First-principles data

B20 GaPt | r²SCAN (remark: doubtful) | DOS near EF (about ±0.4 eV): 0.204 states/eV per atom
MoNbSe4 (space group Cm), two-dimensional crystal, 3-layer stack | PBE+D3(BJ) | DOS near EF (about ±0.2 eV): 0.600 states/eV per atom
Ta2NbP3, (10-10) film, about 10 Å thick ({11-20} on the underlying hexagonal axes) | GGA-PBEsol | DOS near EF (about ±0.2 eV): 0.490 states/eV per atom
TiMo3Al2C2 (space group P3m1), N substituting for C (next to 3 Mo and 3 Ti), 1 in 8 | GGA-PBEsol | DOS near EF (about ±0.4 eV): 0.457 states/eV per atom
MoTa, (100)-oriented slab, approximately 10 Å thick | GGA-PBE | DOS near EF (about ±0.2 eV): 1.272 states/eV per atom
In2GaAlP4 (space group Cm), (010) surface, 10.0 Å film | HSE | electron affinity (EA): 4.02 eV
Al3ScN4 (space group Pm-3m) | GGA-PBEsol | cell volume per atom: 9.2 Å³/atom
WSiGe(0 1 0) (space group Pmmn), slab thickness = 16.1 Å | revPBE (remark: doubtful: it includes the strain energy of another functional's geometry) | γ_surf: 1.79 J m⁻²
wurtzite AlAs(10-10), slab thickness = 3.5 Å | PBE+D3(BJ) (remark: doubtful: it includes the strain energy of another functional's geometry) | γ_surf: 0.74 J m⁻²
Sn3Bi2 (space group P-3m1), (0001) surface, 14.0 Å film | r²SCAN+SOC | theoretical E_gap: 0.00 eV
B2 AlIr(1 1 0) (space group Pm-3m), slab thickness = 16.9 Å | GGA-PBEsol | γ_surf: 2.01 J m⁻²
SnSi3O8 (space group Cmmm), neutral O vacancy (next to 3 Si), 24-atom cell | GGA-PBEsol | average outward movement of the atoms coordinating the defect site: -0.005 Å | largest displacement of a host atom: 0.124 Å
CrGeTe2 (space group Pnnm), (100) surface, 6.8 Å film | GGA-PBE (remark: doubtful) | workfunction: 4.22 eV
Ge2BiSb3Te8 (space group Pm), two-dimensional crystal, 1 monolayer | rev-vdW-DF2 | heat of formation: -0.07 eV per atom
Zr2CS MAX phase, neutral sulfur vacancy, supercell of 32 atoms | AM05 | DOS near EF (about ±0.4 eV): 0.251 states/eV per atom
anatase-type ZrO2 | r²SCAN | bulk modulus K: 186 GPa [experimental value: ZrO2 (phase not stated): bulk modulus 212 GPa]
Ga3AlPAs3 (space group R3m), (11-20) surface, 4.0 Å film | GGA-PBEsol | mean distance to the closest neighbouring atom: 2.361 Å | z_max − z_min of the slab's atomic positions: 2.577 Å | minimum interatomic distance: 2.289 Å
GaBN2(11-20) (space group R3m), slab thickness = 4.3 Å | HSE06@PBE | VBM depth below vacuum: 5.90 eV
Si2CGe(1 0 0) (space group Pmn21), slab thickness = 12.4 Å | GGA-PBE | electron affinity (EA): 4.73 eV
AlIn2As2Sb(0 1 0) (space group Imm2), slab thickness = 6.4 Å | r²SCAN | electron affinity (EA): 4.63 eV
Bi2Te3 (space group R-3m), sheet, 2 layers | PBE+D3 | electron affinity (EA): 4.55 eV [experimental value: Bi2Te3 (R-3m): electron affinity 5.2 eV]
MoWS2Se2 (space group Cm), two-dimensional crystal, 1 monolayer | r²SCAN | electron affinity (EA): 3.86 eV
Nb8HfN9 (space group C2), intermediate pair | r²SCAN | pair association energy (negative favors association): 0.063 eV
D022 Al3V, silicon replacing aluminum (site 1 of 2), 1/27 substitution | revPBE | DOS near EF (about ±0.4 eV): 0.296 states/eV per atom